* ordered NaMg<sub>0.5</sub>Cd<sub>0.5</sub>F<sub>3</sub> (space group P2<sub>1</sub>/c, no. 14): DFT-HSE06 calculated min. direct gap 7.07 eV, calculated band gap with SOC 7.06 eV
* C12H12ClFN2O3 (space group P-1): DFT-HSE06 calculated min. direct gap 2.98 eV, calculated band gap with SOC 2.87 eV
* Na3ScSi2O7 (space group Pnma): DFT-HSE06 calculated min. direct gap 5.50 eV, calculated band gap with SOC 5.50 eV
* Li<sub>4</sub>Ni<sub>3</sub>SbP<sub>4</sub>O<sub>16</sub> (space group Pm, no. 6): r2SCAN+U calculated min. direct gap 0.39 eV, calculated band gap with SOC 0.20 eV
* Li2Cr3PaN6 (space group C2/m): DFT-HSE06 calculated min. direct gap 0.16 eV
* FrK5I6 (space group C2/m): r2SCAN+rVV10 calculated min. direct gap 4.36 eV, calculated band gap with SOC 4.06 eV, calculated min. direct gap (incl. SOC) 4.06 eV
* K2LiInAs2 (space group Cmce): DFT-HSE06 calculated min. direct gap 1.45 eV, calculated band gap with SOC 1.36 eV
* ordered Mn<sub>2</sub>In<sub>2</sub>Se<sub>2.5</sub>S<sub>2.5</sub> (space group Cm, no. 8): DFT-HSE06 calculated min. direct gap 1.19 eV
* MgCrCl4 (space group C2/c): DFT-HSE06 calculated min. direct gap 3.33 eV
* Fr<sub>2</sub>Se<sub>3</sub> (space group Cmc2<sub>1</sub>, no. 36): DFT-HSE06 calculated min. direct gap 1.73 eV, calculated band gap with SOC 1.61 eV, calculated min. direct gap (incl. SOC) 1.71 eV
* UBa<sub>2</sub>CsO<sub>5</sub> (space group Immm, no. 71): DFT-HSE06 calculated min. direct gap 3.47 eV
* Sn<sub>2</sub>Ca<sub>3</sub>S<sub>7</sub> (space group Ima2, no. 46): DFT-HSE06 calculated min. direct gap 3.14 eV, calculated band gap with SOC 3.14 eV, calculated min. direct gap (incl. SOC) 3.14 eV
* NpCa<sub>2</sub>O<sub>5</sub> (space group C2/c, no. 15): DFT-r2SCAN calculated min. direct gap 1.93 eV, calculated band gap with SOC 1.61 eV
* Rh<sub>2</sub>MnSe<sub>4</sub> (space group Fd-3m, no. 227): DFT-HSE06 calculated min. direct gap 1.53 eV
* UCuF<sub>6</sub> (space group P-1, no. 2): DFT-HSE06 calculated min. direct gap 2.07 eV
* AuLaO<sub>2</sub> (space group R-3m, no. 166): DFT-r2SCAN calculated min. direct gap 2.93 eV, calculated band gap with SOC 2.58 eV
* KLiMgCl4 (space group P21/m): DFT-HSE06 calculated min. direct gap 6.32 eV, calculated band gap with SOC 6.30 eV
* RuTl<sub>2</sub>Cl<sub>2</sub>F<sub>4</sub> (space group P-1, no. 2): DFT-r2SCAN calculated min. direct gap 0.52 eV, calculated band gap with SOC 0.50 eV
* C<sub>10</sub>H<sub>24</sub>AlN<sub>3</sub> (space group P-1, no. 2): DFT-HSE06 calculated min. direct gap 5.59 eV, calculated band gap with SOC 5.59 eV
* Cr<sub>2</sub>MgSe<sub>4</sub> (space group Fd-3m, no. 227): DFT-HSE06 calculated min. direct gap 2.11 eV
* PtN<sub>2</sub>H<sub>8</sub>O<sub>2</sub>Cl<sub>2</sub> (space group P2<sub>1</sub>/m, no. 11): DFT-HSE06 calculated min. direct gap 4.19 eV, calculated band gap with SOC 4.06 eV, calculated min. direct gap (incl. SOC) 4.18 eV
* FeCO<sub>7</sub>S (space group P-1, no. 2): DFT-HSE06 calculated min. direct gap 2.40 eV
* Ta<sub>2</sub>Ba<sub>5</sub>O<sub>9</sub>Cl<sub>2</sub> (space group P6<sub>3</sub>/mmc, no. 194): DFT-HSE06 calculated min. direct gap 4.99 eV, calculated band gap with SOC 4.99 eV, calculated min. direct gap (incl. SOC) 4.99 eV
* NpK<sub>2</sub>RbO<sub>5</sub> (space group Immm, no. 71): DFT-r2SCAN calculated min. direct gap 1.38 eV, calculated band gap with SOC 0.97 eV
* YbFr<sub>3</sub>F<sub>6</sub> (space group R-3m, no. 166): DFT-HSE06 calculated min. direct gap 6.63 eV
* RhCsH<sub>4</sub> (space group C2/c, no. 15): DFT-HSE06 calculated min. direct gap 2.33 eV, calculated band gap with SOC 2.32 eV
* MnHgF<sub>6</sub> (space group R-3, no. 148): DFT-HSE06 calculated min. direct gap 4.38 eV, calculated band gap with SOC 4.28 eV
* ordered Cs<sub>0.5</sub>Rb<sub>0.5</sub>C (space group Pnma, no. 62): DFT-r2SCAN calculated min. direct gap 3.83 eV
* TlH<sub>4</sub>Cl (space group C2/m, no. 12): DFT-HSE06 calculated min. direct gap 3.82 eV, calculated band gap with SOC 3.41 eV, calculated min. direct gap (incl. SOC) 3.41 eV
* SiSe (space group Cmc2<sub>1</sub>, no. 36): r2SCAN+rVV10 calculated min. direct gap 0.77 eV
* Cs2LiScAt6 (space group Fm-3m): DFT-HSE06 calculated min. direct gap 2.79 eV, calculated band gap with SOC 2.26 eV, calculated min. direct gap (incl. SOC) 2.26 eV
* VO<sub>2</sub>F (space group Pnma, no. 62): DFT-HSE06 calculated min. direct gap 4.32 eV, calculated band gap with SOC 4.09 eV